Simulation summary

Task: estimate the DFT-r2SCAN result for an H atom (of a hydroxyl; nearest O at 1.000 and 1.62 Å; its O has Zn at 1.98 Å (which has 4 O), Zn at 2.03 Å (4 O), In at 2.31 Å (4 O)) at interstitial H (charge -1; as a hydroxyl; nearest metals Zn at 2.5 Å, Ga at 2.6 Å, Zn at 2.6 Å, Ga at 2.8 Å and In at 2.8 Å) in amorphous InGaZnO4 (cooled at 270 K/ps) (remark: such values missed their lab check, which had only other elements; a learned potential made the glass; it may ionize in a larger cell; metals trap two of the electrons, and in HSE06 such forms are almost never as stable as charge +1).
Answer: ²H QCC (C_Q) 0.190 MHz and ηQ 0.04